Calculated properties

gallium titanium nitride GaTi3N2 (#194); DFT-r2SCAN; shear modulus of elasticity 127 GPa; E 314 GPa
silver aluminum sulfide (AgAlS2) (#156); DFT-r2SCAN; shear modulus of elasticity 33 GPa; E 88 GPa
sulvanite-type Cu3VTe4 (P-43m); r2SCAN+rVV10; shear modulus of elasticity 22.2 GPa; E 56 GPa
K2ZnSiTe4 (I-42m); DFT-r2SCAN; shear modulus of elasticity 13 GPa; E 32 GPa
nickel oxide Ni9O10 (#2); DFT-r2SCAN; shear modulus of elasticity 94 GPa; E 243 GPa
lanthanum manganese antimonide La2MnSb4 (#115); DFT-r2SCAN; shear modulus of elasticity 26 GPa; E 68 GPa
CePd2Ga3 (P6/mmm); r2SCAN+rVV10; shear modulus of elasticity 59 GPa; E 151 GPa
La-Mg-Ni compound LaMg2Ni9 (#166); DFT-r2SCAN; shear modulus of elasticity 65 GPa; E 169 GPa
YTi4N6 (C2); DFT-r2SCAN; shear modulus of elasticity 121 GPa; E 294 GPa
6H-Ba4O9Ta2 (#176); DFT-r2SCAN; shear modulus of elasticity 35 GPa; E 91 GPa
Mn2FeAl3 (P4/mmm); DFT-PBEsol; shear modulus of elasticity 105 GPa; E 258 GPa
Mg2HgZnS4 (I-42m); r2SCAN+rVV10; shear modulus of elasticity 21 GPa; E 58 GPa
strontium selenide Sr2Se3 (#2); r2SCAN+rVV10; shear modulus of elasticity 18 GPa; E 47 GPa
magnesium iridium fluoride MgIrF6 (#148); DFT-r2SCAN; shear modulus of elasticity 29 GPa; E 66 GPa
Ti-Re compound Ti2Re (#139); DFT-PBEsol; shear modulus of elasticity 45 GPa; E 123 GPa
BO3Rh (#167); DFT-r2SCAN; shear modulus of elasticity 118 GPa; E 303 GPa
calcite-type InBO3 (R-3c); DFT-r2SCAN; shear modulus of elasticity 77 GPa; E 202 GPa
vanadium gallium carbide V5Ga2C3 (#166); DFT-r2SCAN; shear modulus of elasticity 143 GPa; E 348 GPa
Pr-Pt-In compound PrPt3In2 (#62); DFT-r2SCAN; shear modulus of elasticity 34 GPa; E 92 GPa
CaFe4Al8 (I4/mmm); DFT-r2SCAN; shear modulus of elasticity 81 GPa; E 192 GPa
4H-SrMnO3 (P63/mmc); r2SCAN+U; shear modulus of elasticity 82 GPa; E 205 GPa
A-site-ordered perovskite Cu3Mn4O12Y; r2SCAN+U; shear modulus of elasticity 111 GPa; E 286 GPa
yttrium titanium oxide YTi2O5 (#31); r2SCAN+U; shear modulus of elasticity 51 GPa; E 131 GPa
Ti-Nb-Bi compound Ti4NbBi4 (#87); DFT-PBEsol; shear modulus of elasticity 32 GPa; E 84 GPa